crystal & symmetry & method & result \\
\hline
BaSm$_2$O$_4$ & Pnma, #62 & r2SCAN+rVV10 & density 7.28 g/cm³; energy above competing phases -38 meV/atom \\
CuNi4O8 & Cm & r²SCAN & formation energy -0.94 eV per atom \\